Calculated properties

At the LAK on r2SCAN geometries level, an O atom (bonded to 1 In and 3 Zn; 2.59 Å from the defect) at interstitial H (charge -1; as H on metal; nearest metals Zn at 1.7 Å, In at 1.9 Å, In at 2.8 Å, Zn at 2.8 Å and Zn at 2.9 Å) in amorphous ternary oxide containing indium and zinc in a mole ratio of 1 to 5 (remark: such values missed their lab check; a learned potential made the glass; usually not the lowest form at this charge; the sign means little, as η is near 1) shows a nuclear quadrupole coupling constant C_Q of ¹⁷O of -2.92 MHz.

According to ωB97M-V/SMD//B3LYP-D4, hydrolysis of the Si–O bond in the SiO2 cluster model Si(OH)F2-OSiH3 by H2O in aqueous solution (2 further explicit waters, in pure water, associative path) (remark: this method missed its lab check) has a Gibbs energy of activation at 25 °C taken as the largest increase from the reactants or any preceding minimum of 52.7 kJ/mol and a log10(k_Eyring/s⁻¹) per bond at 25 °C in pure water of 3.6.

At the ωB97M-V//ωB97X-D3(BJ) level, the gas-phase dissociative electron attachment e⁻ + RuH(hfac)(CO)2 → RuH(hfac)(CO)⁻ + CO (hfac: hexafluoroacetylacetonato) (remark: not checked against measurements) shows a 0 K thermochemical limit for the reaction of -0.20 eV.

According to r2SCAN+rVV10, Pca2₁ ZrO2 with Ge on 6.25% and Ti on 6.25% of the cation sites (stress-free, one quasi-random Zr28Ge2Ti2O64 cell) (remark: the polar phase is strongly distorted) has a mean Born dynamical charge of Ge of 4.39 e, a mean Born dynamical charge of Zr of 5.39 e, a mean Born dynamical charge of Ti of 5.39 e and a mean Born dynamical charge of O of -2.66 e.

At the PBEsol ΔSCF on r2SCAN geometries level, a pair made of N at the O position and a Si-on-Hf antisite defect (N_O–Si_Hf) in zircon-type hafnium silicate (charge +3, atom: Si with 4 O at 1.65 to 1.98 Å and 1 N at 1.85 Å, part of the defect) (remark: such values missed their lab check; the frozen core may make Si's shifts 10 to 20% too large) shows a Si 2p binding energy shift with respect to the pristine bulk of 2.41 eV.

At the r2SCAN+rVV10 level, a top Sn atom (originally bonded to 6 F) carrying 2 OCH3 (the surface has 2 F fewer) on (001) SnF4 (1.65 nm² cell) shows a Bader charge on Sn of 2.72 e, a total net charge on the ligands (Bader) of -1.10 e, a Δz(Sn), outward positive of 0.23 Å, a shortest surface bond of the Sn atom of 2.06 Å and a remaining surface coordination of the Sn atom, ligands excluded of 3.

At the ωB97M-V/SMD//B3LYP-D4 level, the aqueous cleavage of the Al-O bond of Al(OH)2(H2O)-OAl(OH)2(H2O) (a cluster model of Al2O3) by NH3 (3 further explicit waters, etchant at 1 mol/L, a path on which the metal first binds the new group) (remark: this method missed its lab check; includes the metal's uptake of water; the metal may hold too few waters; forms with a further bridge, which can be much lower, were left out) shows a ΔG of the product complex vs. separated reactants (25 °C) of -4.5 kJ/mol.

At the HSE06 ΔSCF level, a Si atom (bonded to 4 C at 1.88 to 1.94 Å; 3.4 Å from the defect's centre; 3.7 Å into the 4H-SiC from the interface) at interstitial H (charge +1; 3.3 Å into the 4H-SiC from the interface) in a stack of nitrided SiO2/4H-SiC(11-20) (remark: atoms' shifts narrowly missed their lab check; one small model of the interface; the frozen core made Si's shifts 12% too large in test molecules) shows a ΔBE(Si 2p) vs. the interior average of defect-free 4H-SiC of 0.67 eV.

According to r2SCAN on r2SCAN+rVV10 geometries, a substrate-free film of 8 cation planes cut parallel to (100) from a halite-type AlN crystal (Fm-3m) (2×2 cell, with 3 H2O taken up on each face per 32 Å² cell) (remark: not checked against measurements; it may have no barrier to the lower form; sensitive to the arrangement of H; only metastable) has a magnitude of the vacuum-level offset between the two faces of 0.00 eV.

At the r2SCAN+rVV10 level, Pca2₁ ZrO2 with 3.12% La on cation sites and 1.56% H on anion sites (stress-free, one quasi-random Zr31LaO63H cell, uniform polarization reversal with oxygen crossing the cation planes, through Pbcm) shows a V‡ per cation site of 33.39 Å3 and a calculated band gap (at the transition state) of 4.44 eV.

According to transition-state theory on ωB97M-V//r2SCAN+rVV10, the reaction SiCl2(g) + H* → SiHCl2* (insertion in a surface bond) at a surface Si atom on H-covered 3C-SiC(001)-2×1 (1.52 nm² cell) (remark: not checked against measurements) has a log10(rate/s⁻¹) per free site from the gas at 1 Torr, 1100 °C of -0.1, a log10(rate/s⁻¹) per free site from the gas at 1 Torr, 1350 °C of 0.2, a log10(rate/s⁻¹) per free site from the gas at 1 Torr, 1600 °C of 0.5, a log10 of the rate coefficient in s⁻¹ for crossing the barrier out of the adsorbed state at 1100 °C of 9.0 and a log10 of the rate coefficient in s⁻¹ for crossing the barrier out of the adsorbed state at 1350 °C of 9.5.

At the DFT-HSE06 level, Co at the Ti position (Co_Ti) in rutile titanium dioxide in P42/mnm, tetragonal (charge +2, spin 3/2, about Cs symmetry, nucleus: O with 1 Co at 1.83 Å and 2 Ti at 2.17 to 2.20 Å, with the most spin, mean of 2 alike) (remark: a lower, rearranged state exists) shows a principal component of A(¹⁷O) with the smallest absolute value of 21.4 MHz, an intermediate-magnitude principal value of the ¹⁷O hyperfine tensor of 24.1 MHz, an oxygen-17 hyperfine interaction tensor eigenvalue farthest from zero of -101 MHz and an A_iso^core(¹⁷O) of 36.5 MHz.

At the DFT-HSE06 level, V_N defect in the interface region of Si3N4 on GaN(1-100) (3.5 Å into the amorphous Si3N4 from interface 2, at a site bonded to 3 Si) (remark: one site in one model; a metastable level; the defect moves or rebonds away from this site; this method missed its lab check) shows a trap energy E_T − E_V for the 0/-1 transition, with respect to the GaN valence band of 2.79 eV, a distance below the GaN CBM of the Fermi level at which charge states 0 and -1 have equal formation energy of 0.42 eV, a (0/-1) charge transition level above the VBM of amorphous Si3N4 of 1.84 eV and a thermodynamic transition level (0/-1), energy below the conduction band minimum of amorphous Si3N4 of 2.60 eV.

According to r2SCAN+rVV10//rev-vdW-DF2, CH2CHC(ads) → CHCHC(ads) + H(ads) on Al/Cu-terminated θ-CuAl2(101) (remark: not checked against measurements) has a Δ_rE for separately adsorbed species of 0.06 eV.

According to PBEsol on r2SCAN geometries, one impact of a neutral 5 eV F atom on Si(100)-(2×1) with Cl-saturated dimers (1 Cl on each dimer Si) (incident along the normal, on a line that passes 1.91 Å from Si 1.2 Å below the top and 0.14 Å from Si 2.5 Å below the top, slab at 0 K) (remark: not checked against measurements; one trajectory, not a mean) has a lasting ΔE: relaxed slab with F and whatever it lost, at rest, minus pristine slab and free F of -3.01 eV.

At the LAK on r2SCAN geometries level, a Zn atom (bonded to 4 O and 1 H; to 4 O without the defect; 1.88 Å from the defect) at interstitial H (charge -1; as H on metal; nearest metals Zn at 1.6 Å, Zn at 1.9 Å, Zn at 2.7 Å, Ga at 2.9 Å and Zn at 3.3 Å) in amorphous phase of In-Ga-Zn-O with 1:3:6 cation stoichiometry (remark: such values missed their lab check; a learned potential made the glass; usually not the lowest form at this charge; includes a lasting rearrangement of the glass) shows an electric quadrupole interaction constant C_Q(⁶⁷Zn) of -19.0 MHz.

At the r2SCAN+rVV10 level, the reaction O-H* + O-Zr(C5H5)(NMe2)2* → (O)2Zr(C5H5)(NMe2)* + HNMe2 (later ligand exchange; following O-H* + ZrCp(NMe2)3 → O-Zr(C5H5)(NMe2)2* + HNMe2; the grafted Zr is bonded to two O of the surface) on hydroxylated monoclinic HfO2(-111) surface with terminal and bridging OH densities of 2.3 and 2.3 nm⁻², respectively (1.31 nm² cell) shows a R(H-N) in the transition-state geometry, new bond of 1.37 Å, a TS bond length of the O–H bond that is cleaved of 1.17 Å, a TS bond length of the Hf–N bond that is cleaved of 3.60 Å, a TS bond length of the Zr–N bond that is cleaved of 2.25 Å and a lower bound on the imaginary mode frequency at the first-order saddle point of 698 cm^-1.

At the LAK on r2SCAN geometries level, an O atom (bonded to 3 In; 2.93 Å from the defect) at an O vacancy (charge 0; the missing O was bonded to 3 In; nearest metals In at 1.6 Å, In at 2.0 Å, In at 2.4 Å, Zn at 3.1 Å and In at 3.5 Å) in amorphous ternary oxide containing indium and zinc in a mole ratio of 2 to 1 (remark: such values missed their lab check; a learned potential made the glass) shows a nuclear quadrupole coupling constant C_Q of ¹⁷O of -2.66 MHz.

At the HSE06 on r2SCAN geometries level, an extra Ni atom in amorphous SiOₓ with x = 1.5 (mean over cells' lowest sites) (remark: not checked against measurements; the glass is a bond-switching model; this method may prefer other sites) shows a trap level E_t − E_v (+/0) of 1.21 eV.

According to r2SCAN+rVV10, Si0.5Ge0.5(100)-p(2×2) buckled dimers + 6.5 HF/nm² (adsorbed on the bare surface) (1.23 nm² cell) (remark: a rebuilt layer, which a real surface needn't reach; one random arrangement of the alloy; this method missed its lab check on level shifts) has a vacuum level shift relative to the unmodified surface, referenced to the electrostatic potential deep in the slab of 0.53 eV.

According to optB88-vdW on rev-vdW-DF2 geometries, an ordered monolayer of the phosphonic acid C7H9O3P (R-PO(OH)2 → RPO3H* + ½ H2, R = benzyl) on adsorbate-free Ru(0001) surface (3.97 molecules per nm², 2 per cell) (remark: not checked against measurements) has a monolayer formation energy per molecule from the uncoated substrate and the vapor (negative values favorable) of -2.70 eV.

According to PBEsol on rescaled r2SCAN geometries, cleavage fracture on a (100) plane decorated with La_Cu substitutional defects in copper (Cu) in Fm-3m, cubic (3.92 La per nm² or 1 per 4 primitive cells of the plane, neutral cell, cut between atomic planes 1.79 Å apart) (remark: the same calculation in r2SCAN missed its lab check) has a segregation energy per La atom from the bulk to the relaxed fracture surface (negative for an embrittler) of -3.21 eV and a relative change in relaxed work of separation with respect to the pure crystal of -55.6 %.

At the DD-RSH-CAM level, Er at the Hf position (Er_Hf) in HZO (HfZrO4) in P21, monoclinic (an ordered alloy) (remark: this method missed its lab check; 4f levels left out) shows a trap level E_t − E_v (+/-) of 1.49 eV and a trap depth E_c − E_t (+/-) of 5.23 eV.

At the r2SCAN+rVV10 level, polar orthorhombic (Pca21) ZrO2 with La on 6.25% of the cation sites, Sc on 6.25% of the cation sites and compensating vacancies on 3.12% of the O sites (stress-free, one quasi-random Zr28La2Sc2O62 cell, uniform polarization reversal with the polar and spacer layers swapping roles) (remark: this method missed its lab check; a more distorted form of the stress-free polar phase is lower; includes an atom's hop to another site; real films switch at far lower fields) shows an ideal coercive field from the steepest point of the switching energy profile, forward of 6.3 MV/cm and an intrinsic coercive field from the maximum slope of the switching path, backward of 5.6 MV/cm.